Computed values

## β-Ga₂O₃(010), hydroxylated, terminal OH 5.8 nm⁻², bridging OH 5.8 nm⁻², reaction OH* + EtOH → OEt* + H2O (surface group's replacement), 1.37 nm² surface cell
r2SCAN+rVV10 results
H-O distance at the transition state (a bond that the reaction forms): 1.13 Å
Ga-O distance at the transition state (a bond that the reaction forms): 1.96 Å
O-H distance at the transition state (a bond that the reaction breaks): 1.31 Å
Ga-O distance at the transition state (a bond that the reaction breaks): 2.22 Å
lower bound on the transition state's imaginary frequency: 431 cm-1